Computed values

| crystal | space group | system | functional | remark | distance from the Cr atom to its nearest neighbour, B (charge +1) [Å] | distance from the Cr atom to its nearest neighbour, B (charge -1) [Å] |
|---|---|---|---|---|---|---|
| B₄C (tetraboron carbide) | Cm | Cr interstitial | r2SCAN | this charge state isn't settled | 1.86 | 1.91 |